MACE-MPA-0 (machine-learned potential) run on Mg₂BiSb₃O₁₂ [Cmm2, orthorhombic] finished: formation enthalpy = -1.80 eV per atom
DFT-PBE run on Ir₂Ag₂AlAs [P4mm, tetragonal] finished: formation enthalpy = -0.19 eV per atom
PET-OMAD-S (machine-learned potential) run on TiTa [P6̄m2, hexagonal] finished: formation enthalpy = 0.11 eV per atom
PW91 run on ordered W₀.₇₅Mo₀.₂₅Si₂ [C2/m, monoclinic] (remark: doubtful: it includes the strain energy of another functional's geometry) finished: formation enthalpy = -0.33 eV per atom
DFT-PBE run on ordered LiTa₀.₅Nb₀.₅O₃ [R3, rhombohedral] (remark: doubtful: it includes the strain energy of another functional's geometry) finished: formation enthalpy = -2.63 eV per atom
MACE-MPA-0 (machine-learned potential) run on ordered InP₀.₂₅As₀.₂₅Sb₀.₅ [Ama2, orthorhombic] finished: formation enthalpy = -0.16 eV per atom
SevenNet-0 (machine-learned potential) run on VFe₂Be [Fm3̄m, cubic] finished: formation enthalpy = -0.30 eV per atom
PET-OMat-S (machine-learned potential) run on TaMo₃Te₈ [P6̄m2, hexagonal] (remark: doubtful: it includes the strain energy of another functional's geometry) finished: formation enthalpy = -0.28 eV per atom
PET-OMat-S (machine-learned potential) run on Al₂InBi₃ [P6/mmm, hexagonal] finished: formation enthalpy = 0.22 eV per atom
DFT-PBEsol run on ordered CsO₃I₀.₅Br₀.₅ [Cm, monoclinic] finished: formation enthalpy = -0.95 eV per atom
PET-MAD-S 1.6 (machine-learned potential) run on ordered PbGe₀.₅Si₂.₅ [Cm, monoclinic] finished: formation enthalpy = 0.27 eV per atom
MACE-MPA-0 (machine-learned potential) run on ordered InAl₀.₅Ga₀.₅Te₃ [P1, triclinic] finished: formation enthalpy = -0.37 eV per atom
MACE-MPA-0 (machine-learned potential) run on W₃HfSe₆Te₂ [P6̄m2, hexagonal] (remark: doubtful: it includes the strain energy of another functional's geometry) finished: formation enthalpy = -0.58 eV per atom
DFT-PBE run on HoCo2BSi [Cmcm] finished: formation enthalpy = -0.59 eV per atom
DFT-r2SCAN run on Sc5RuN6 [P-3m1] (remark: doubtful: it includes the strain energy of another functional's geometry) finished: formation enthalpy = -1.78 eV per atom
MACE-MPA-0 (machine-learned potential) run on Ni₃Au₃Sn₂ [Amm2, orthorhombic] finished: formation enthalpy = 0.00 eV per atom